First-principles data

| compound | space group | functional | formation energy per atom [eV/atom] |
|---|---|---|---|
| Y2Au2In | Cmmm, no. 65 | PET-MAD-S 1.6 (machine-learned potential) | -0.9 |